First-principles data

According to r2SCAN+U, rhombohedral BFO (space group R3c) has a calculated least direct gap of 2.70 eV.
According to HSEsol, CsLuCdTe3 (space group Cmcm) has a calculated least direct gap of 2.18 eV, a density of 6.17 g/cm³ and an energy above competing phases of -9 meV/atom. Measurements on it find a density of 6.106 g/cm³ (orthorhombic, calculated from X-ray cell).
According to PBE0, scheelite-type rubidium periodate has a calculated least direct gap of 5.50 eV, a density of 3.86 g/cm³ and an energy above competing phases of 99 meV/atom. Experimentally, it has a density of 3.918 g/cm³ (tetragonal H0_4).
At the r2SCAN+rVV10 level, Si(OH)4 (space group I4_1/a) shows a calculated least direct gap of 6.64 eV.
At the HSE06 hybrid DFT level, KNa2Sb (space group Fm-3m) shows a calculated least direct gap of 1.41 eV. Measurements on it find a band gap of 1.0 eV (cubic, p-type photocathode).
At the r2SCAN meta-GGA level, KCoAsO4 (space group R-3) shows a calculated least direct gap of 1.43 eV.
At the HSE06 hybrid DFT level, HgAuI3 (space group Cc) shows a calculated least direct gap of 2.53 eV.
At the HSE06 hybrid DFT level, BiF3 (bismuth fluoride) (space group Fm-3m) shows a calculated least direct gap of 5.96 eV.
At the r2SCAN+rVV10 level, Tl5Te2I (space group I4/mcm) shows a calculated least direct gap of 0.63 eV.
According to r2SCAN+rVV10, CsP2ON3 (space group Imma) has a calculated least direct gap of 2.69 eV.
At the HSE06 hybrid DFT level, CaIr2P2 (space group P3_221) shows a calculated least direct gap of 0.73 eV.
At the HSE06 hybrid DFT level, β-tellurium monoiodide shows a calculated least direct gap of 1.62 eV. As measured, TeI (α, P-1) has a band gap of 1.32 eV (single crystal, 300 K, direct, optical absorption).